First-principles data

hybrid DFT (HSE06) run on AgAlSe2O8 (C2/m) finished: calculated band gap E_g = 3.88 eV
GW (G₀W₀@r2SCAN) run on C34H44 (P-1), at 1.5 GPa finished: calculated band gap E_g = 3.14 eV
revTPSS run on Sc2FeAl4Si2 (I4/mmm) finished: calculated band gap E_g = 0.00 eV
AM05 run on Nb4Ga3 (P6/mmm), uniaxial [1-100] strain of +1% finished: calculated band gap E_g = 0.00 eV
HSE06+D3(BJ) run on arsenic telluride (As2Te3) (C2/m) (remark: doubtful: a label or description may not fit the structure that was computed) finished: calculated band gap E_g = 0.47 eV [measured: As2Te3 (amorphous): optical gap 0.82 eV (298 K, Tauc extrapolation, quadratic law, optical absorption)]
WC run on ScV2Ga4 (I4/mmm) finished: calculated band gap E_g = 0.00 eV
GW (G₀W₀@HSE06) run on B4P3As (I-42m), -3% uniaxial deformation along [001], cell otherwise fixed finished: calculated band gap E_g = 1.66 eV
HSE06+D3(BJ) run on C6H4BCl3N2Se (C2/m), at a pressure of 1.5 GPa finished: calculated band gap E_g = 2.25 eV
PBEsol0 run on gallium arsenate (GaAsO4) (P21/c), using the ScAsO4 cell parameters finished: calculated band gap E_g = 2.43 eV
r2SCAN+rVV10 run on Cs2Na2NiPdSe4 (Pmm2) finished: calculated band gap E_g = 0.56 eV
hybrid DFT (HSE06) run on MnFe8Ni3 (Pmmm), using the MnFe8Pd3 cell parameters finished: calculated band gap E_g = 0.00 eV
PBE0 run on C26H34N4 (P-1), at 3 GPa finished: calculated band gap E_g = 2.83 eV